Simulation summary

| compound | system | method | remark | result |
|---|---|---|---|---|
| CH2CHCHCHO adsorbed on Rh(111) | - | optB88-vdW//rev-vdW-DF2 | the same calculation in rev-vdW-DF2 missed its lab check | formation energy (against CH4(g), H2O(g) and H2(g)) 3.19 eV |
| RuCp adsorbed on Ru(10-11) | - | optB88-vdW//rev-vdW-DF2 | the same calculation in rev-vdW-DF2 missed its lab check | formation energy (against Ru(s), CH4(g) and H2(g)) 4.25 eV |
| Mo(111) with adsorbed Mo(CH3NCH2)(N(CH3)2) | - | rev-vdW-DF2 | this method missed its lab check | formation energy (against Mo(s), CH4(g), NH3(g) and H2(g)) 1.34 eV |
| N2 interstitial in melt-quenched amorphous InGaZnO4 (quench rate: 270 K/ps) | site-averaged next to voids, Fermi level at Ec, reference state: gaseous N2 | HISS | a learned potential made the glass; not checked against measurements; without dispersion | formation energy (charge 0) 0.73 eV |
| CHCCCHCHC on O/Ir(211) at an O precoverage of 5.5 atoms/nm² | surface cell area 1.09 nm² | r²SCAN+rVV10//rev-vdW-DF2 | the same calculation in rev-vdW-DF2 missed its lab check on clean surfaces | formation energy (against CH4(g) and H2(g)) 7.65 eV; change in adsorption energy from the clean surface (positive if weaker) 1.41 eV |
| a-In-Ga-Zn-O (In:Ga:Zn = 3:2:1) containing an O_i defect | at a site where it rests at charge 0 as a peroxide ion, with O bonded to Zn at 2.10 Å, In at 2.13 Å, In at 2.37 Å, and O bonded to Ga at 2.08 Å, In at 2.27 Å, In at 2.58 Å, Fermi level at the conduction band minimum, against ½O2 | DFT-HSE06 | a learned potential made the glass; not checked against measurements, and a related check on crystals missed; one site in one model | formation energy (charge 0) 1.03 eV; formation energy (charge -2) -0.44 eV |